Q: What does LDA give for TiNbO4 (Cmmm, orthorhombic)?
A: The average volume per atom is 11 A^3/atom.

Task: estimate the PET-MAD-S 1.6 (machine-learned potential) result for SrCaMg4(10-10) surface (P63mc, hexagonal) (16.5 Å thick).
Answer: E_surf 0.6 J/m2

Task: estimate the r2SCAN result for Li3Al2GaO6(10-10) surface (P31m, trigonal) (9.3 Å thick) (remark: doubtful: it includes the strain energy of another functional's geometry).
Answer: E_surf 1.2 J/m2

Task: estimate the PBE result for Pt6Si2Ge (P-6, hexagonal).
Answer: average volume per atom 15 A^3/atom

Task: estimate the PBEsol result for NaLiGeTeO6 (R3).
Answer: ⟨ε∞⟩ 3.300, orientationally averaged refractive index in the long-wavelength limit 1.817 and birefringence n∥ − n⊥ relative to the optic axis -0.236

Q: What does LDA give for CoCu(11-20) surface (R-3m, rhombohedral) (8.6 Å thick)?
A: The net magnetization is 0.8 μB/atom.

Q: What does PBE+D3(BJ) give for a free-standing 2D crystal of Pt2PBr (R3m, rhombohedral) (layer number N = 1)?
A: The average nearest-neighbor distance is 2.459 Å, the distance between the outermost atomic planes is 3.603 Å and the a is 3.795 Å.

Task: estimate the PBEsol result for PdNiGe(100) surface (Pmn21, orthorhombic) (5.9 Å thick).
Answer: calculated bandgap energy 0.0 eV

Task: estimate the mBJ result for Ga_Si in Hf2SnSiO8 (I-4m2, tetragonal) (substituted fraction x = 1/4).
Answer: calculated maximum gap around the Fermi energy 4.740 eV and calculated electronic gap between occupied and empty levels 0.000 eV

Q: What does BLYP give for a neutral Hf-on-In antisite in Hf2InC MAX phase (P63/mmc) (32-atom cell)?
A: The density of states N(E) averaged over approximately EF ± 0.4 eV is 0.417 states/eV per atom.

Task: estimate the LDA result for a free-standing 2D crystal of ZrSnSe4 (P2/m, monoclinic) (2 ML).
Answer: work function φ 6.0 eV

Task: estimate the LDA result for V_Ge^{0} (site 4 of 4) in SnSi2Ge3 (Cm, monoclinic) (simulation box of 36 atoms) (remark: doubtful).
Answer: M_tot per cell 0.249 Bohr magnetons and maximum local spin moment 0.033 Bohr magnetons

Task: estimate the PBE result for Zr_Nb in NbFeSb half-Heusler (25% Zr-doped) (remark: doubtful: the moment doesn't fit the electron count, so bands are partly filled on this k-mesh).
Answer: M_tot per cell 0.841 Bohr magnetons and maximum local spin moment 0.275 Bohr magnetons

Task: estimate the PBE result for Ni2Si(100) surface (Pnma, orthorhombic) (7.4 Å thick).
Answer: calculated bandgap energy 0.0 eV
Experiment gives bulk Ni2Si (Pnma) a band gap of 0 eV (metallic, no gap).

Task: estimate the PBE result for Be3La2As2P2 (Amm2).
Answer: As–neighbour distance averaged over the 2 closest atoms 2.204 Å

Task: estimate the vdW-DF-C09 result for ZrRuP(010) surface (Pnma, orthorhombic) (7.7 Å thick).
Answer: density of states N(E) averaged over approximately EF ± 0.2 eV 0.701 states/eV per atom

Q: What does PBEsol give for SnSiGe2S8 (C2)?
A: The effective mass of electrons is 0.43 m0.

Q: What does PBE give for Mg2CdZnO4 (P4mm, tetragonal) (remark: doubtful: it includes the strain energy of another functional's geometry)?
A: The E_form is -1.9 eV atom⁻¹.

Q: What does LDA give for InAl2AsSb2(11-20) surface (P3m1, trigonal) (6.6 Å thick) (remark: doubtful: it includes the strain energy of another functional's geometry)?
A: The E_surf is 0.7 J/m2.

Task: estimate the PET-OMAD-S (machine-learned potential) result for ScHfRu2 (P4/mmm, tetragonal).
Answer: lowest Γ-point phonon frequency excluding acoustic modes (imaginary reported as negative) 108.6 cm^-1

Q: What does PBE give for SrFe2As2(100) surface (I4/mmm, tetragonal) (6.0 Å thick)?
A: The net magnetization is 0.9 μB/atom.

Q: What does LDA give for Pb2SSe(100) surface (P4/nmm, tetragonal) (4.3 Å thick)?
A: The IP is 4.9 eV.

Task: estimate the PBEsol result for Al_C (site 1 of 3) in C3GeSi6 (Cm, monoclinic) (substituted fraction x = 1/9).
Answer: density of states N(E) averaged over approximately EF ± 0.4 eV 0.162 states/eV per atom

Q: What does PBE give for P substituting for Si (site 1 of 4) in CSi4 (C2/m) (12.5% P)?
A: The density of states N(E) averaged over approximately EF ± 0.4 eV is 0.302 states/eV per atom.

Q: What does r2SCAN+D3(BJ) give for HfZrSe2Te2 (P-3m1, trigonal)?
A: The a is 3.862 Å and the c-axis lattice parameter is 12.96 Å.

Q: What does PBE give for BaGa2As2(010) surface (P21/c, monoclinic) (15.2 Å thick)?
A: The E_surf is 0.7 J/m2.

Q: What does PBEsol give for Co2Cu3(001) surface (Immm, orthorhombic) (6.3 Å thick)?
A: The net magnetization is 0.7 μB/atom.

Task: estimate the PBE result for C_i^{0} in 4H-SiC (P63mc, hexagonal) (simulation box of 32 atoms).
Answer: largest displacement magnitude among host-lattice atoms 0.918 Å

Task: estimate the PBEsol result for B20 CoSi(001) surface (P213, cubic) (4.4 Å thick).
Answer: E_surf 2.2 J/m2

Task: estimate the PET-OMat-S (machine-learned potential) result for Ta2WMoSi8(010) surface (Cmm2, orthorhombic) (8.0 Å thick).
Answer: E_surf 2.1 J/m2

Task: estimate the MACE-MPA-0 (machine-learned potential) result for HfZr2TiO8 (I-42m, tetragonal) (remark: doubtful: the cell and its end members may not have kept one structure).
Answer: enthalpy of mixing ΔH_mix from the I-42m end members HfZr3O8 and HfTi3O8 -33.84 meV per atom

Task: estimate the vdW-DF-cx result for V_Sc^{0} (site 4 of 4) in Sc7InN8 (C2/m, monoclinic) (simulation box of 32 atoms) (remark: doubtful).
Answer: M_tot per cell 0.008 Bohr magnetons and maximum local spin moment 0.002 Bohr magnetons